Computed values

Crystal	Symmetry	System	Functional	Remark	Result	observed
orthorhombic perovskite cadmium titanate	Pnma	+1.6% uniaxial strain along [001]	mBJ	-	strong-absorption onset (α = 10 μm⁻¹) 3.470 eV; R(589 nm) 17.37 %; n(589 nm) 2.429; extinction coefficient at 589 nm 0.000; n(193 nm) 1.799; extinction coefficient at 193 nm 1.212	-
epsilon-bismuth oxide	-	+2% uniaxial strain along [100], other dimensions held	HSE06	-	strong-absorption onset (α = 10 μm⁻¹) 4.123 eV; R(589 nm) 15.55 %; n(589 nm) 2.302; extinction coefficient at 589 nm 0.000; n(193 nm) 2.440; extinction coefficient at 193 nm 1.540	unstrained Bi2O3 (α (bismite), P21/c): refractive index 2.42 (at 589 nm)
SrGeP2O8	C2/m	+2.4% biaxial strain in the (001) plane	vdW-DF2	-	strong-absorption onset (α = 10 μm⁻¹) 4.041 eV; R(589 nm) 8.516 %; n(589 nm) 1.824; extinction coefficient at 589 nm 0.000; n(193 nm) 1.899; extinction coefficient at 193 nm 0.194	-
ordered Sr0.5Ca0.5Se2	P4/nbm	on the lattice of SrCaTe4	r2SCAN	-	strong-absorption onset (α = 10 μm⁻¹) 3.323 eV; R(589 nm) 22.11 %; n(589 nm) 2.758; extinction coefficient at 589 nm 0.201; n(193 nm) 1.298; extinction coefficient at 193 nm 1.819	-
Co1 Y1 Zn4	F-43m	-	HSE06	-	strong-absorption onset (α = 10 μm⁻¹) 1.069 eV; R(589 nm) 58.98 %; n(589 nm) 4.943; extinction coefficient at 589 nm 3.588; n(193 nm) 1.021; extinction coefficient at 193 nm 1.842	-
C2 N4 Si1	Pn-3m	+3.6% biaxial strain in the (111) plane, other dimensions held	DD-PBE0	-	strong-absorption onset (α = 10 μm⁻¹) 7.562 eV; R(589 nm) 4.123 %; n(589 nm) 1.510; extinction coefficient at 589 nm 0.000; n(193 nm) 1.804; extinction coefficient at 193 nm 0.000	-
Al2 Mg1 O6 Sn1	P-3m1	-	TM	-	strong-absorption onset (α = 10 μm⁻¹) 4.852 eV; R(589 nm) 9.658 %; n(589 nm) 1.893; extinction coefficient at 589 nm 0.109; n(193 nm) 2.067; extinction coefficient at 193 nm 0.326	-
Al6 S3 Se2 Te1	P3m1	on the lattice of Ga6TeSe2S3	r2SCAN+D3(BJ)	-	strong-absorption onset (α = 10 μm⁻¹) 2.959 eV; R(589 nm) 22.88 %; n(589 nm) 2.834; extinction coefficient at 589 nm 0.003; n(193 nm) 2.196; extinction coefficient at 193 nm 2.454	-
La2 Lu1 O6 Y1	P-3m1	-	r2SCAN	-	strong-absorption onset (α = 10 μm⁻¹) 4.798 eV; R(589 nm) 12.56 %; n(589 nm) 2.098; extinction coefficient at 589 nm 0.000; n(193 nm) 2.792; extinction coefficient at 193 nm 1.010	-
Hf1 S6 Se2 Sn3	P3m1	-	TM	-	strong-absorption onset (α = 10 μm⁻¹) 2.215 eV; R(589 nm) 31.93 %; n(589 nm) 3.564; extinction coefficient at 589 nm 0.337; n(193 nm) 2.072; extinction coefficient at 193 nm 2.279	-
Cs4BiAsO5	Cm	on the lattice of Cs4BiSbO5	DD-RSH-CAM	-	strong-absorption onset (α = 10 μm⁻¹) 4.979 eV; R(589 nm) 7.245 %; n(589 nm) 1.737; extinction coefficient at 589 nm 0.000; n(193 nm) 2.136; extinction coefficient at 193 nm 0.427	-
PtTl2F6	P-3m1	-	HSE06	-	strong-absorption onset (α = 10 μm⁻¹) 4.066 eV; R(589 nm) 9.663 %; n(589 nm) 1.902; extinction coefficient at 589 nm 0.000; n(193 nm) 2.226; extinction coefficient at 193 nm 0.057	-
Ga2 Ge1 Mg1 O6	R3	on the lattice of MgGa2SnO6	r2SCAN0	-	strong-absorption onset (α = 10 μm⁻¹) 6.040 eV; R(589 nm) 8.571 %; n(589 nm) 1.828; extinction coefficient at 589 nm 0.000; n(193 nm) 2.125; extinction coefficient at 193 nm 0.215	-
beta-beryllium oxide	-	+1% biaxial strain in the (100) plane	r2SCAN	-	strong-absorption onset (α = 10 μm⁻¹) 8.653 eV; R(589 nm) 6.332 %; n(589 nm) 1.673; extinction coefficient at 589 nm 0.000; n(193 nm) 1.804; extinction coefficient at 193 nm 0.000	unstrained BeO (hexagonal, P63mc): refractive index 1.719 (293 K)
Ag1 S2 Y1	R3m	-	SCAN	-	strong-absorption onset (α = 10 μm⁻¹) 2.884 eV; R(589 nm) 22.92 %; n(589 nm) 2.837; extinction coefficient at 589 nm 0.000; n(193 nm) 2.465; extinction coefficient at 193 nm 1.882	-
Li1 O8 P3	C2/m	-	r2SCAN	-	strong-absorption onset (α = 10 μm⁻¹) 7.449 eV; R(589 nm) 5.672 %; n(589 nm) 1.625; extinction coefficient at 589 nm 0.000; n(193 nm) 1.862; extinction coefficient at 193 nm 0.044	-
MgPb3S2SeTe	I4mm	+1.6% uniaxial strain along [110], other dimensions held	r2SCAN0	-	strong-absorption onset (α = 10 μm⁻¹) 2.841 eV; R(589 nm) 30.84 %; n(589 nm) 3.498; extinction coefficient at 589 nm 0.000; n(193 nm) 1.458; extinction coefficient at 193 nm 2.179	-
LiBa4Bi3O12	Im-3m	-	GW (G₀W₀@r2SCAN)	-	strong-absorption onset (α = 10 μm⁻¹) 3.407 eV; R(589 nm) 14.36 %; n(589 nm) 2.220; extinction coefficient at 589 nm 0.000; n(193 nm) 2.217; extinction coefficient at 193 nm 0.468	-
rhombohedral Ba2BiSbO6	-	+1% biaxial strain in the (0001) plane, other dimensions held	PBEsol	-	strong-absorption onset (α = 10 μm⁻¹) 2.681 eV; R(589 nm) 20.46 %; n(589 nm) 2.652; extinction coefficient at 589 nm 0.000; n(193 nm) 2.113; extinction coefficient at 193 nm 1.097	-
Ca1 F6 Ni1	R-3	+3.6% biaxial strain in the (11-20) plane, other dimensions held	r2SCAN	-	strong-absorption onset (α = 10 μm⁻¹) 2.980 eV; R(589 nm) 11.37 %; n(589 nm) 2.018; extinction coefficient at 589 nm 0.002; n(193 nm) 0.213; extinction coefficient at 193 nm 0.025	-
Zn5OTe4	I-4	-	r2SCAN	-	strong-absorption onset (α = 10 μm⁻¹) 2.203 eV; R(589 nm) 29.93 %; n(589 nm) 3.379; extinction coefficient at 589 nm 0.339; n(193 nm) 1.815; extinction coefficient at 193 nm 2.150	-
In1 S3 Sc1	Cmc21	-	rev-vdW-DF2	-	strong-absorption onset (α = 10 μm⁻¹) 2.371 eV; R(589 nm) 30.71 %; n(589 nm) 3.479; extinction coefficient at 589 nm 0.148; n(193 nm) 1.932; extinction coefficient at 193 nm 1.807	-
anatase titanium dioxide	I41/amd	-1.5% uniaxial strain along [100]	PBEsol	-	strong-absorption onset (α = 10 μm⁻¹) 3.064 eV; n(589 nm) 2.761; extinction coefficient at 589 nm 0.000; n(193 nm) 2.220	unstrained TiO2 (anatase, I41/amd): refractive index 2.49 (at 589 nm, bulk)
ordered Ba0.5Ca0.5Al2O4	Pm	-2.25% biaxial strain in the (100) plane, other dimensions held	HSE06	-	strong-absorption onset (α = 10 μm⁻¹) 7.218 eV; R(589 nm) 7.333 %; n(589 nm) 1.743; extinction coefficient at 589 nm 0.000; n(193 nm) 1.982; extinction coefficient at 193 nm 0.021	-
Na1 Po1 Rb1	P4/nmm	-	HSE06	-	strong-absorption onset (α = 10 μm⁻¹) 3.155 eV; R(589 nm) 18.24 %; n(589 nm) 2.485; extinction coefficient at 589 nm 0.107; n(193 nm) 1.294; extinction coefficient at 193 nm 1.540	-
HfZr2TiO8	I4/mmm	-	TASK	-	strong-absorption onset (α = 10 μm⁻¹) 3.279 eV; R(589 nm) 17.26 %; n(589 nm) 2.421; extinction coefficient at 589 nm 0.000; n(193 nm) 2.092; extinction coefficient at 193 nm 0.968	-
MgZnC	P4222	-	LDA	-	strong-absorption onset (α = 10 μm⁻¹) 1.920 eV; R(589 nm) 35.73 %; n(589 nm) 3.865; extinction coefficient at 589 nm 0.623; n(193 nm) 1.652; extinction coefficient at 193 nm 2.717	-
SbSBr (antimony sulfobromide)	P3m1	-	HSE06+D3	-	strong-absorption onset (α = 10 μm⁻¹) 2.346 eV; R(589 nm) 29.53 %; n(589 nm) 3.374; extinction coefficient at 589 nm 0.143; n(193 nm) 1.955; extinction coefficient at 193 nm 2.389	-
Ra2SH2	I4/mmm	-	SCAN0	-	strong-absorption onset (α = 10 μm⁻¹) 4.996 eV; R(589 nm) 11.71 %; n(589 nm) 2.041; extinction coefficient at 589 nm 0.000; n(193 nm) 2.707; extinction coefficient at 193 nm 0.869	-
Mg2 Pb1 S4 Zn1	Pm	-	PBEsol	-	strong-absorption onset (α = 10 μm⁻¹) 2.403 eV; R(589 nm) 27.07 %; n(589 nm) 3.159; extinction coefficient at 589 nm 0.169; n(193 nm) 2.030; extinction coefficient at 193 nm 1.778	-
In1 Si1 Te3	P-31m	+4.5% shear strain between [11-20] and [1-100]	HSE06+D3(BJ)	-	strong-absorption onset (α = 10 μm⁻¹) 1.834 eV; R(589 nm) 37.22 %; n(589 nm) 3.904; extinction coefficient at 589 nm 0.907; n(193 nm) 1.693; extinction coefficient at 193 nm 2.563	-
In1 K1 S2	Pccn	on the lattice of AgInS2	RS-DDH	doubtful: a control may not isolate what it is meant to, or may not be quite as described	strong-absorption onset (α = 10 μm⁻¹) 3.882 eV; R(589 nm) 15.17 %; n(589 nm) 2.276; extinction coefficient at 589 nm 0.000; n(193 nm) 2.518; extinction coefficient at 193 nm 1.477	-